Calculated properties

- AlCuAuMn(110) surface (space group F-43m, No. 216), d_slab = 6.5 Å: DFT (PBEsol) mean nearest-neighbor separation 2.603 Å, z_max − z_min of the slab's atomic positions 4.530 Å, shortest interatomic distance d_min 2.576 Å
- BaRh2Zn (space group R-3m), (11-20) surface, 11.1 Å film: r2SCAN meta-GGA mean nearest-neighbor separation 2.617 Å, z_max − z_min of the slab's atomic positions 9.351 Å, shortest interatomic distance d_min 2.492 Å
- Sc5RhIn4 (space group P4/mmm), (110) surface, 8.9 Å film: r2SCAN meta-GGA mean nearest-neighbor separation 2.976 Å, z_max − z_min of the slab's atomic positions 6.959 Å, shortest interatomic distance d_min 2.572 Å
- PdRuTi4(110) surface (space group P4/mmm, No. 123), d_slab = 6.5 Å: r2SCAN meta-GGA mean nearest-neighbor separation 2.612 Å, z_max − z_min of the slab's atomic positions 4.261 Å, shortest interatomic distance d_min 2.561 Å
- ordered Ga0.5Al0.5As0.5Sb0.5(010) surface (space group Cm, No. 8), d_slab = 8.0 Å: r2SCAN meta-GGA mean nearest-neighbor separation 2.560 Å, z_max − z_min of the slab's atomic positions 6.057 Å, shortest interatomic distance d_min 2.498 Å
- Nb3Ru (space group Cmcm), (001) surface, 4.5 Å film: r2SCAN meta-GGA mean nearest-neighbor separation 2.590 Å, z_max − z_min of the slab's atomic positions 2.239 Å, shortest interatomic distance d_min 2.540 Å
- CuCo(11-20) surface (space group R-3m, No. 166), d_slab = 6.2 Å: r2SCAN meta-GGA mean nearest-neighbor separation 2.381 Å, z_max − z_min of the slab's atomic positions 4.904 Å, shortest interatomic distance d_min 2.326 Å
- Rb2ZnGe (space group Cmcm), (010) surface, 15.7 Å film: r2SCAN meta-GGA mean nearest-neighbor separation 2.941 Å, z_max − z_min of the slab's atomic positions 15.23 Å, shortest interatomic distance d_min 2.365 Å